According to WC, cubic InAuSn in No. 216 has a formation energy of -0.22 eV/atom.
At the hybrid DFT (HSE06) level, cubic RbZnF₃ shows a calculated bandgap energy of 6.35 eV.
At the DFT (PBEsol) level, monoclinic MoAs₂ in No. 12 (+3% uniaxial strain along [001]) shows a lowest ω_opt(Γ) (< 0 if imaginary) of 131.2 cm-1.
At the TPSS level, cubic ordered Mo₀.₅W₀.₅V₂ in No. 216 shows an electronic DOS in a window of about ±0.2 eV centered on the Fermi energy of 0.582 states/eV per atom.